the aqueous cleavage of the Ti-N bond of Ti(OOH)(OH)2-NHTi(OH)3 (a cluster model of titanium nitride in peroxide) by acid hydrolysis with H3O⁺ (3 further explicit waters, etchant at 1 mol/L, hydrolysis) was studied in ωB97M-V/SMD//B3LYP-D4 (remark: this method missed its lab check; includes the metal's uptake of water; the metal may hold too few waters; forms with a further bridge, which can be much lower, were left out), where its electronic energy of the reactant complex relative to the separated reactants equals -93.3 kJ/mol, its electronic energy of the transition state relative to the separated reactants (Ti-N breaks) equals -53.2 kJ/mol and its electronic energy of the product complex relative to the separated reactants equals -161.6 kJ/mol.
the gas-phase oxygen transfer Pt(CH3)2(cod) + N2O → PtO(CH3)2(cod) + N2 (cod: 1,5-cyclooctadiene) was studied in ωB97X-D3(BJ), where its Hirshfeld charge on the Pt in the first reactant equals 0.36 e, its N-O distance (reacting bond in the second reactant) equals 1.18 Å, its N-O Mayer bond order (reacting bond in the second reactant) equals 1.74 and its Hirshfeld charge on the N at the reaction site in the second reactant equals 0.22 e.
An In atom (with a share of the trapped electrons; neighbours O at 2.18, 2.32 and 2.46 Å; nearest metal Zn at 3.08 Å; 2.35 Å from the defect) at an O vacancy holding two H (charge 0; as one H on metal and a hydroxyl; the missing O was bonded to 3 In; nearest metals In at 2.0 Å, In at 2.1 Å, In at 2.3 Å, Zn at 3.0 Å and Zn at 3.2 Å) in amorphous InGaZnO4 was studied in HSE06 ΔSCF on r²SCAN geometries (remark: not checked against measurements; a learned potential made the glass; it may ionize in a larger cell; includes a lasting rearrangement of the glass), where its core-level In 3d binding-energy shift (relative to its element's mean in the defect-free film) equals -1.01 eV.
Within ωB97M-V//ωB97X-D3(BJ), the gas-phase ion-pair dissociation e⁻ + RuF(OH) → Ru(OH)⁺ + F⁻ + e⁻ (remark: not checked against measurements) is found to have a thermochemical threshold energy at 0 K of 9.38 eV.